Formula	Case	Method	Length of each of the 3 shortest Ta–C contacts, counting neighbors of Ta and of its unrelaxed position [angstrom]	Ta–C stretching force constant for the 3 nearest C atoms among the neighbors of Ta and of its initial site [eV/Å²]	Length of each of the 3 shortest Ta–Si contacts, counting neighbors of Ta and of its unrelaxed position [angstrom]	Ta–Si stretching force constant for the 3 nearest Si atoms among the neighbors of Ta and of its initial site [eV/Å²]	Interatomic distance between Ta and the 4th nearest of the silicon atoms neighboring it or its starting position [angstrom]	Longitudinal spring constant between tantalum and its 4th nearest silicon atom among the neighbors of its relaxed and initial positions [eV/Å²]
beta-SiC	Ta-for-C substitution (Ta(C)), +3 charge state, Ta relaxes to an interstitial-like position next to the vacated site	r²SCAN	2.12	11.8	2.35	17.9	3.17	-0.2